DFT results

Within mBEEF, Sn-site Bi (Bi_Sn) in Cs2Au2SnS4 (space group C2/c, #15) (1 in 4) is found to have a net spin magnetic moment per cell of 1.008 μB and a largest atomic spin magnetic moment of 0.140 μB.
Within r2SCAN, Cu-site Ag (Ag_Cu) (next to 6 Cu and 6 Ni) in Ru2Ni3Cu2 (space group R3m, #160) (25% Ag) (remark: doubtful) is found to have a net spin magnetic moment per cell of 4.202 μB.